DFT results

When a Cu-on-Co substitution (site 4 of 4) in Nb3MoCo8 (P3m1, #156) (12.5% Cu) is calculated with HSE06, the density of states N(E) averaged over approximately E_F ± 0.4 eV is 0.467 states/eV per atom, the spin polarization P close to the Fermi level is 0.33 %, the net spin magnetic moment per cell is 16.83 μB and the highest spin magnetic moment among all atomic sites is 2.235 μB.
We ran PBEsol on Zr6GaAl (P-6m2) and found that its density of states N(E) averaged over approximately E_F ± 0.4 eV is 0.881 states/eV per atom.
When Ba2Pt3ZnSi4 (C222, #21) is calculated with HSE12, the density of states N(E) averaged over approximately E_F ± 0.4 eV is 0.343 states/eV per atom.
We ran r2SCAN+rVV10 on Ca2NiC2 (P-3m1) and found that its density of states N(E) averaged over approximately E_F ± 0.4 eV is 0.468 states/eV per atom.
When a B-on-N substitution (site 1 of 6) in Hf3Zr4CN6 (P1, #1) (1 in 12) is calculated with PBEsol, the density of states N(E) averaged over approximately E_F ± 0.4 eV is 0.281 states/eV per atom.
When neutral interstitial H in Ta3Mo2 (I4/mmm, #139) (25-atom cell) is calculated with BLYP, the density of states N(E) averaged over approximately E_F ± 0.4 eV is 0.778 states/eV per atom.
When a neutral Ga vacancy in CuGaAl (P4/nmm) (24-atom cell) is calculated with LDA, the density of states N(E) averaged over approximately E_F ± 0.4 eV is 0.338 states/eV per atom.
When SrLaRu2Si2 (P4mm, #99) is calculated with PBEsol, the density of states N(E) averaged over approximately E_F ± 0.4 eV is 0.634 states/eV per atom.
When a neutral Al vacancy (next to 9 Al and 3 W) in WAl5 (P-1) (36-atom cell) is calculated with v2-sregTM, the density of states N(E) averaged over approximately E_F ± 0.4 eV is 0.203 states/eV per atom.
When Sc2NbZn (P4/mmm, #123) is calculated with mTASK, the density of states N(E) averaged over approximately E_F ± 0.4 eV is 0.712 states/eV per atom.
We ran HSE06 on neutral interstitial O in Sc4ZrCu (P4/mmm, #123) (24-atom cell) and found that its density of states N(E) averaged over approximately E_F ± 0.4 eV is 0.775 states/eV per atom.
When HfTi3Ga2 (Pmc2_1, #26) is calculated with r2SCAN+SOC, the density of states N(E) averaged over approximately E_F ± 0.4 eV is 1.009 states/eV per atom.